Calculated properties

GaN(0001) with an overlayer of Al2O3, added F atom (bonded to 1 Ga at 1.92 Å and 1 Al at 1.97 Å with an angle of 92°; 0.2 Å into the amorphous Al2O3 from the interface at the Ga face (0001) of GaN) at an N vacancy with added 2 F (charge +1; 1.1 Å into the GaN from the interface at the Ga face (0001) of GaN) in a stack
functional: PBEsol ΔSCF on HSE06 geometries
remark: atoms' shifts narrowly missed their lab check; one small model of the interface; the glass has partly ordered; includes a wider rearrangement of the stack
core-level F 1s binding energy (from the valence band maximum of GaN, calibrated to one measured line): 684.84 eV

fluorine-terminated bixbyite-type In2O3(111) with a F surface density of 3.4 nm⁻², ligand transfer F* + SiCl4 → Cl* + SiFCl3, which hands Cl to a top In atom (originally bonded to 3 O and 3 F), 1.78 nm^2 surface supercell
functional: HSE06-D3(BJ)//r²SCAN+rVV10
remark: not checked against measurements; the reagent may bind far more strongly at the surface's O
adsorption energy before reaction (negative if bound): -0.59 eV

non-crystalline In-Ga oxide of metal composition In:Ga = 1:5, Ga atom (bonded to 4 O at 1.82 to 1.90 Å) (the highest in coupling of 3 such), quenched structure 8, no defects
functional: r²SCAN with semicore states
remark: such values missed their lab check; a learned potential made the glass
quadrupole coupling C_Q of ⁷¹Ga: 23.3 MHz

clean (001) face of TiSi2 in the C54 structure, surface Si atom (bonded to 4 Ti and 2 Si, and to Sn of the adsorbate; level with the adsorbate-free surface's top heavy atom) beside intact adsorbed Sn(NMe2)4, areal coverage of 0.64 per square nanometer
functional: RPBE ΔSCF on r²SCAN+rVV10 geometries
remark: its lab check passed, but had no case like this; the thin slab distorts; the surface is metastable, as it has a lower form; partly dissociated, with a bond stretched by over 18%; at best metastable, as a reacted form is lower
core-level Si 2p3/2 binding energy (from the Fermi level, calibrated to one measured line): 99.22 eV
core-level Si 2p3/2 binding-energy shift (relative to the substrate's own line): 0.14 eV

product complex for the gas-phase abstraction reaction SiH3N(CH3)2 + O → SiH3N(CH2)(CH3) + OH, on the triplet surface
functional: r²SCAN-D4//ωB97X-D3(BJ)
remark: not checked against measurements
enthalpy at 298 K relative to the separated reactants: -91.2 kJ/mol

MgO (space group Fm-3m), B on Mg's site, neutral, 1 unpaired electron, B relaxed off the site
functional: HSE06 (partly with r²SCAN force constants) + T-matrix
remark: not checked against measurements; leaves out scattering by the defect's spin or reorientation
lowest resonant phonon-scattering frequency (sharp or broad, from the scattering phase shifts): 6.6 THz

β-Si3N4(0001) covered with NH2 (6.0 nm⁻²) and NH (6.0 nm⁻²), band of the antisymmetric N-H stretch of weakly hydrogen-bonded NH2 bonded to Si (5 modes per cell) at the reacting site after the step N-H* + MoF6 → N-MoF5* + HF, supercell cross-section 1.5 nm²
functional: r²SCAN+rVV10
remark: not checked against measurements; other bonds also changed, which the equation doesn't show; the product may have lower forms
infrared intensity (per cell, field normal to the surface): 14 km/mol

Hf0.75Zr0.25O2:Y (Pca2₁, 12.5% cation-site substitution, 3.12% of O sites vacant for charge balance), 0 GPa, Hf21Zr7Y4O62 quasirandom supercell, single configuration
functional: r²SCAN+rVV10
volume per cation site: 34.03 Å³
mean polar displacement of the anions from their fluorite sites: 0.239 Å

m-hafnium dioxide, vacancy on the O sublattice neighboring substitutional Sc on the Hf site, charge +2, spin 1/2, on the O site with 3 Hf at a mean 2.08 Å, about C1 symmetry, nucleus: O with 3 Hf at 2.04 to 2.19 Å, 2.56 Å from the atom with the most spin
functional: HSE06
isotropic ¹⁷O hyperfine coupling a: -19.7 MHz
axial ¹⁷O hyperfine coupling b (A∥ = a + 2b): -16.9 MHz
quadrupole coupling eQVzz/h of ¹⁷O: -1.98 MHz
field-gradient asymmetry η: 0.83
net spin on the atom (in its Voronoi cell): 0.098 electrons
net s spin on the atom (in its PAW sphere): 0.003 electrons

the reaction HBr* → Br* + H* on Al-terminated Al3Ta(110) precovered with 7.2 Br per nm², 1.4 nm² cell
functional: RPBE//rev-vdW-DF2
remark: the layer has a lower arrangement that the search missed; the surface itself rearranges; may include a further rebuilding of the surface; the saddle is mainly another motion than the bond's breaking
energy of the transition state less that on the clean surface, both relative to the gas: 0.81 eV

hydrogen interstitial (H_i) in amorphous In-Sn oxide with In:Sn = 9:1, model 6 (153 atoms/cell), Fermi level at E_C, reservoir ½H2
functional: DD-PBE0
remark: a learned potential made the glass; the activation energy is too high, to judge by measurements on In-Ga-Zn oxides
lowest formation energy plus long-range migration barrier (charge +1): -0.14 eV

monoclinic zirconium oxide (space group No. 14), substitutional Ta on the Zr site neighboring substitutional Mg on the Zr site, q = -1
functional: r2SCAN
remark: such values missed their lab check
initial-state O 1s binding-energy shift from the perfect crystal (one atom 1.1 Å from the defect's centre): -0.27 eV
initial-state O 1s binding-energy shift from the perfect crystal (one atom 1.5 Å from the defect's centre): -0.29 eV
initial-state O 1s binding-energy shift from the perfect crystal (one atom 2.5 Å from the defect's centre): 0.35 eV
initial-state O 1s binding-energy shift from the perfect crystal (one atom 2.6 Å from the defect's centre): -0.57 eV
initial-state O 1s binding-energy shift from the perfect crystal (one atom 2.8 Å from the defect's centre): -0.13 eV
initial-state O 1s binding-energy shift from the perfect crystal (one atom 2.9 Å from the defect's centre): -0.64 eV

dimerized Si(100) (2×1) with a monolayer of H, one on each dimer atom, Ni atom (in C5H5Ni; bonded to 5 C, and to 3 Si of the surface) of the adsorbed product of the step Si-H* + NiCp2 → Si-Ni(C5H5)* + CpH, areal coverage of 0.85 per square nanometer
functional: r²SCAN ΔSCF on r²SCAN+rVV10 geometries
remark: not checked against measurements; the product may have lower forms; less sure for a transition metal in a compound
core-level Ni 2p3/2 binding-energy shift (relative to Ni bonded to 4 C in gaseous Ni(CO)4): -3.67 eV
initial-state part of the Ni 2p3/2 shift (relative to Ni bonded to 4 C in gaseous Ni(CO)4): -1.63 eV
final-state (screening) part of the Ni 2p3/2 shift (relative to Ni bonded to 4 C in gaseous Ni(CO)4): -2.04 eV

hydroxylated α-Al2O3(0001), with 15.3 bridging OH per nm², reaction O-H* + O-Al(NMe2)2* → (O)2Al(NMe2)* + HNMe2 (later ligand exchange; following O-H* + Al(NMe2)3 → O-Al(NMe2)2* + HNMe2; the grafted Al is bonded to one O and one OH of the surface), 1.37 nm² cell
functional: HSE06-D3(BJ)//r²SCAN+rVV10
calculated gap of the thin slab with its surface states (before the step): 4.31 eV
highest occupied level of the slab (before the step, relative to vacuum): -5.13 eV
lowest unoccupied level of the slab (before the step, relative to vacuum): -0.82 eV
calculated gap of the thin slab with its surface states (at the transition state): 4.35 eV
calculated gap of the thin slab with its surface states (after the step, with any gaseous product gone): 4.37 eV
highest occupied level of the slab (after the step, with any gaseous product gone, relative to vacuum): -5.29 eV

amorphous 4:1:1 indium-gallium-zinc oxide, O atom (bonded to 4 In; 2.90 Å from the defect) at an O vacancy holding one H (charge +1; as H on metal; the missing O was bonded to 3 In and 1 Zn; nearest metals In at 2.2 Å, In at 2.3 Å, Zn at 2.5 Å, In at 2.6 Å and Ga at 3.3 Å)
functional: HSE06 on r²SCAN geometries
remark: such values missed their lab check; a learned potential made the glass
quadrupole coupling C_Q of ¹⁷O: -1.70 MHz

Hf0.5Zr0.5O2:Sr (Pca2₁, 3.12% cation-site substitution, 1.56% of O sites vacant for charge balance), ε = -3% (biaxial), (111) film, Zr16Hf15SrO63 SQS supercell, uniform P reversal, oxygen moving across the cation planes via a Pbcm structure
functional: LDA
remark: not checked against measurements
switching barrier: 115.2 meV per formula unit
energy of the reversed state relative to the start, with the dopants left in place: -2.1 meV per formula unit
spontaneous polarization (half the charge switched along c): 62.6 μC/cm²

amorphous Ga-Zn oxide (Ga:Zn = 1:5), Zn atom (bonded to 5 O; 3.99 Å from the defect) at an O vacancy holding one H (charge +1; as H on metal; the missing O was bonded to 1 Ga and 2 Zn; nearest metals Zn at 1.7 Å, Zn at 1.9 Å, Ga at 2.4 Å, Zn at 2.8 Å and Zn at 2.8 Å)
functional: r2SCAN
remark: not checked against measurements; a learned potential made the glass; without the cell's charged background, about 0.2 eV higher per unit of positive charge; with the core hole its sign may differ
initial-state Zn 1s binding-energy shift (relative to its element's mean in the defect-free film): 0.16 eV
initial-state Zn 1s binding-energy shift (relative to the same atom without the defect): 0.11 eV

wurtzite aluminium nitride, substitutional O on the N site neighboring substitutional B on the Al site, net charge 0, electron spin 1/2, roughly Cs local symmetry
functional: r²SCAN on HSE06 geometries
net spin on all the Al atoms: 0.25 electrons
net spin on all the B atoms: 0.49 electrons
net spin on all the N atoms: 0.26 electrons
net spin on all the O atoms: 0.00 electrons

slab model of the orthorhombic Pca21 Hf0.5Zr0.5O2 (011) surface (free-standing, 16 cation layers), polar c axis, layer-by-layer Hf/Zr ordering, no adsorbates
functional: r²SCAN+rVV10
remark: not checked against measurements
energy of the crystal that it was cut from relative to the bulk monoclinic (P21/c) phase: 38.7 meV per cation

Ge–Si bond-breaking reaction in the etching of SiGe by aqueous HF2⁻ with NH4⁺, modeled by the Ge(SiH3)3-SiH3 cluster, reactants plus 3 explicit H2O, preformed etchant complex conc. 1 M, direct non-adduct route
functional: PBE0-D3(BJ)/SMD//B3LYP-D4
remark: this method missed its lab check; ωB97M-V's barriers for Ge and SiGe are far above those from measured etch rates
Gibbs energy barrier at 25 °C (largest rise from the reactants or any minimum reached first): 191.2 kJ/mol
log10 of the Eyring rate per bond in s⁻¹ (25 °C, 1 mol/L of preassociated etchant): -20.7

reaction Ru(CH2CHCHCH2)(PhEt)(g) + 9 H2(g) → Ru(s) + 7/2 C2H4(g) + 5 CH4(g), PhEt: ethylbenzene
functional: ωB97M-V with measured sublimation enthalpies
remark: this method missed its lab check
reaction enthalpy at 298 K: -4.80 eV

gaseous MoO2Me, name: methyldioxomolybdenum
functional: binary-encounter-Bethe (BEB) theory on G0W0 levels//ωB97X-D3(BJ)
remark: not checked against measurements
electron-impact ionization rate coefficient (Maxwellian electrons, kT = 2 eV): 2.4e-16 m³/s
electron-impact ionization rate coefficient (Maxwellian electrons, kT = 3 eV): 2e-15 m³/s
electron-impact ionization rate coefficient (Maxwellian electrons, kT = 5 eV): 1.4e-14 m³/s
electron-impact ionization rate coefficient (Maxwellian electrons, kT = 10 eV): 7.4e-14 m³/s

the reaction CHCCHCCH* + O* → CHCCHCC* + OH* on Ir(100)
functional: harmonic transition-state theory on rev-vdW-DF2
remark: this method missed its lab check on barriers
log10 of the forward rate constant in s⁻¹ (200 °C, per site at unit coverages): 4.8
log10 of the forward rate constant in s⁻¹ (300 °C, per site at unit coverages): 6.3
log10 of the forward rate constant in s⁻¹ (400 °C, per site at unit coverages): 7.3
log10 of the backward rate constant in s⁻¹ (300 °C, per site at unit coverages): 8.3

Rh (space group Fm-3m), randomly placed W atoms on Rh sites, 12.0 per 100 lattice sites
functional: PBEsol
density: 13.7 g/cm³
volume change from the perfect crystal with as many sites (uncertain by 0.5 points or more): 1.7 %

an O vacancy near the interface of amorphous Y2O3 on amorphous SiO2, 0.2 Å into the amorphous SiO2 from interface 1, at a site bonded to 2 Si + 1 Y
functional: TASK
remark: one site in one model; not converged with the cell's size; the same calculation in HSE06 missed its lab check
effective correlation energy U (charge +1): -1.49 eV

bixbyite yttrium(III) oxide, substitutional Zn on the Y site, charge +1, spin 1, on the Y site with 6 O at a mean 2.28 Å, about C2 symmetry, nucleus: O with 1 Zn at 2.00 Å and 3 Y at 2.29 to 2.33 Å, 3.02 Å from the atom with the most spin, mean of 2 alike
functional: r²SCAN on HSE06 geometries
remark: a lower, rearranged state exists; in a test radical the isotropic part was over 25% off the all-electron value
isotropic ¹⁷O hyperfine coupling a: -2.16 MHz
axial ¹⁷O hyperfine coupling b (A∥ = a + 2b): -2.72 MHz

low quartz (silicon dioxide), interstitial H atom neighboring substitutional P on the Si site, total magnetic moment 1 μB for q = +1 and 0 μB for q = 0, metastable configuration at q = +1
functional: DD-r²SCAN
remark: one charge is never the lowest (negative U); one vibration describes it poorly; such barriers missed their lab check, and real ones can be far lower
Marcus capture barrier (hole capture at charge 0): 0.05 eV

H-covered InN(0001)-2×2 with N adatoms, reaction NH2(g) + H* → NH3(g) (abstraction by a radical) at a surface N adatom, 1.30 nm² cell
functional: rev-vdW-DF2//r²SCAN+rVV10
remark: r2SCAN+rVV10 missed its lab check on barriers
transition-state energy (relative to the separated reactants): -0.84 eV
reverse barrier (from the adsorbed products): 0.03 eV

non-crystalline Ga-Zn oxide of metal composition Ga:Zn = 1:1, 11 O atoms (those within 4 Å of the defect) at an O vacancy (charge 0; the missing O was bonded to 2 Ga and 1 Zn; nearest metals Zn at 1.5 Å, Ga at 1.6 Å, Ga at 2.5 Å, Zn at 3.0 Å and Ga at 3.3 Å)
functional: r2SCAN
remark: not checked against measurements; a learned potential made the glass
mean initial-state O 1s binding-energy shift (relative to the same atoms without the defect): -0.08 eV

clean (110) surface of molybdenum, surface Mo atom (bonded to 10 Mo, and to 2 C and O of the adsorbate; 0.1 Å above the adsorbate-free surface's top heavy atom) beside intact adsorbed Ru(acac)3, areal coverage of 0.65 per square nanometer
functional: RPBE ΔSCF on r²SCAN+rVV10 geometries
remark: its lab check passed, but had no case like this; partly dissociated, with a bond stretched by over 18%; at best metastable, as a reacted form is lower
core-level Mo 3d5/2 binding energy (from the Fermi level, calibrated to one measured line): 227.83 eV
core-level Mo 3d5/2 binding-energy shift (relative to the substrate's own line): -0.06 eV

gaseous ZnEt2(AsH3), name: (arsine)diethylzinc
functional: G0W0@ωB97X-D3(BJ)//ωB97X-D3(BJ)
remark: not checked against measurements
binding energy of occupied level 2 (counted from the highest, with levels of like energy grouped): 9.5 eV
binding energy of occupied level 3 (counted from the highest, with levels of like energy grouped): 11.3 eV
binding energy of occupied level 4 (counted from the highest, with levels of like energy grouped): 11.9 eV
binding energy of occupied level 5 (counted from the highest, with levels of like energy grouped): 12.4 eV
binding energy of occupied level 6 (counted from the highest, with levels of like energy grouped): 13.3 eV
binding energy of occupied level 7 (counted from the highest, with levels of like energy grouped): 13.5 eV

non-crystalline In-Ga oxide of metal composition In:Ga = 2:1, O atom (bonded to 1 In and 2 Ga; 3.64 Å from the defect) at interstitial H (charge -1; as H on metal; nearest metals In at 1.8 Å, In at 2.0 Å, Ga at 2.4 Å, Ga at 3.3 Å and Ga at 3.6 Å)
functional: HSE06 on r²SCAN geometries
remark: such values missed their lab check; a learned potential made the glass; usually not the lowest form at this charge
quadrupole coupling C_Q of ¹⁷O: 2.97 MHz